- nickel ruthenium silicide (Ni7RuSi12) (C222, #21): r2SCAN meta-GGA (remark: doubtful: the cell and its end members may not have kept one structure) alloy formation enthalpy from the P-4c2 parent compounds Ru2Si3 and Ni2Si3 28.60 meV atom⁻¹